DFT results

monoclinic HfO2(-111):S (0.8 S per nm² in place of O, initially bare), recoil ejection of Hf from the surface, kick along the outward normal to the Hf atom, which has 5 Hf-O and 1 Hf-S bonds to the surface and lies 1.13 Å below the highest atom, 1.31 nm² cell at 0 K, one trajectory after a recoil of 17.93 eV, the departing fragment being the kicked atoms with any ligands that hung on them, less any that have broken away; r2SCAN molecular dynamics; rise of the leaving fragment at t = 129.43 fs: 3.50 Å; rise of the leaving fragment at t = 170.8 fs: 4.00 Å; rise of the leaving fragment at t = 231.33 fs: 4.51 Å; rise of the leaving fragment at t = 284.56 fs: 5.01 Å